Computed values

LAK gives double perovskite Cs2AgSbBr6 a volume of 36.7 Å³/atom.

r²SCAN gives BaY2Se3 (space group P-3m1, no. 164) (remark: without LO-TO splitting) a highest zone-center phonon of 197 cm-1.

GGA-PBEsol gives In2AlNSb2 (space group I-4m2, no. 119) (remark: doubtful: the cell is unstable against strain in DFT) an elastic constant C11 of 58.49 GPa, an elastic constant C12 of 77.74 GPa, an elastic constant C13 of 55.63 GPa, an elastic constant C33 of 71.81 GPa and an elastic constant C44 of 22.34 GPa.

HISS gives Ag4Pt2GaSi (space group P-6m2, no. 187) a volume of 17.3 Å³/atom.

HSE predicts that LaHgHfP3 (space group P21/m, no. 11) has a density of states within about 0.4 eV of the Fermi level of 0.155 states/eV per atom.

GGA-PBEsol predicts that TiNi2Al (space group Fm-3m, no. 225) has a volume of 12.4 Å³/atom.

PBEsol+DMFT gives L12 Pd3Sn (space group Pm-3m) a largest lasting moment of a d shell in the paramagnet of 0.005 μB, a largest instantaneous moment of a d shell of 0.673 μB and a mass enhancement of the quasiparticles of 1.026.

GGA-PBEsol gives V2Ru3 (space group I4/mmm, no. 139) a volume of 13.3 Å³/atom.